DFT results

formula	system	method	remark	result
β-Si3N4(0001) with 6.0 F and 6.0 NH per nm²	etch step (*N)2(*NH)SiF + HF(g) → (*N)(*NH)SiF2 + *NH (HF breaking the Si-N back bond (to *N)), 1.50 nm² cell	HSE06-D3(BJ)//r2SCAN+rVV10	not checked against measurements	adsorption energy ΔE<sub>ads</sub> of the unreacted species (more negative = more strongly bound) -0.16 eV
α-cristobalite SiO<sub>2</sub>(101) with single silanols (one OH per surface Si) at 4.9 per nm²	reaction O-AlH2(NEtMe2)* + O3 → O-AlH(NEtMe2)(OOOH)* (oxidant's insertion; following O-H* + AlH3(NEtMe2) → O-AlH2(NEtMe2)* + H2; the grafted Al is bonded to one O of the surface), 1.63 nm² cell	RPBE//r2SCAN+rVV10	not checked against measurements	E<sub>ads</sub> of the unreacted molecule (negative = bound) 0.12 eV; energy of the product relative to the separated reactants -3.07 eV; reaction energy for the lowest-energy site found, from separated reactants to product -3.37 eV
H-covered Ge(001)-2×1	reaction GeH2(g) + H* → GeH3* (insertion in a surface bond) at a surface Sn atom next to Ge, 2.56 nm² cell	RPBE//r2SCAN+rVV10	not checked against measurements	E<sub>ads</sub> of the unreacted molecule (negative = bound) -0.44 eV; energy of the product relative to the separated reactants -1.96 eV
chlorine-terminated Si(001)-2×1 surface	reaction P(SiH3)3(g) + Cl* → P(SiH3)2* + SiH3Cl(g) (exchange with a surface group; the two bonds swap partners) at a surface Si atom, 2.36 nm² cell	HSE06-D3(BJ)//r2SCAN+rVV10 with a ωB97M-V cluster correction	not checked against measurements	binding energy of the reactant to the surface (negative if bound) -0.41 eV; net energy change from isolated reactants to isolated products -0.12 eV; reaction energy ΔE<sub>r</sub> before product desorption, referenced to the separated reactants 0.09 eV
hydroxylated (0001) slab of hexagonal La<sub>2</sub>O<sub>3</sub> bearing 10.0 OH per square nanometer of surface	reaction O-H* + La(iPrCp)3 → O-La(iPrCp)2* + iPrCpH (first ligand exchange), 1.20 nm² cell	RPBE//r2SCAN+rVV10	not checked against measurements	E<sub>ads</sub> of the unreacted molecule (negative = bound) 1.00 eV; E(separated products) − E(separated reactants) 0.15 eV; reaction energy from separated reactants to separated products, best site found -0.06 eV; energy of the adsorbed products relative to the separated reactants, before desorption 1.20 eV; ΔE<sub>des</sub> of the gaseous product -1.05 eV
otherwise H-covered Ge(110)	reaction B(CH3)3(g) → B(CH3)2* + CH3* (dissociative adsorption) at two bonded surface atoms (bare Ge and bare Ge), 1.36 nm² cell	RPBE//r2SCAN+rVV10	not checked against measurements	E<sub>ads</sub> of the unreacted molecule (negative = bound) 0.25 eV; energy of the product relative to the separated reactants 0.01 eV
amorphous Si2N2O with 1.7 NH2, 3.4 OH and 3.4 NH per nm²	etch step (*NH)2(*O)Si(OH) + HF(g) → (*NH)2SiF(OH) + *OH (HF breaking the Si-O back bond), at the Si that starts bonded to O at 1.62, O at 1.66, N at 1.70 and N at 1.73 Å, whose 1.66 Å bond breaks, 1.18 nm² cell	rev-vdW-DF2//r2SCAN+rVV10	not checked against measurements; one patch of a glass that a learned potential made; one site of one small amorphous model; the surface is metastable, as it has a lower form	adsorption energy ΔE<sub>ads</sub> of the unreacted species (more negative = more strongly bound) -0.86 eV
fluorinated α-Al<sub>2</sub>O<sub>3</sub> (0001) surface with an F coverage of 10.2 nm⁻²	ligand transfer F* + In(CH3)3 → CH3* + InF(CH3)2, which hands CH3 to a top Al atom (originally bonded to 2 O and 2 F), 1.37 nm² cell	HSE06-D3(BJ)//r2SCAN+rVV10	not checked against measurements; the starting site has a lower form	adsorption energy E<sub>ads</sub> prior to reaction, with negative values for exothermic adsorption -1.34 eV; energy of reaction between the separated reactants and the separated products 0.35 eV; ΔE from separated reactants to adsorbed products, prior to desorption -1.43 eV; energy change on desorption of the gaseous product 1.79 eV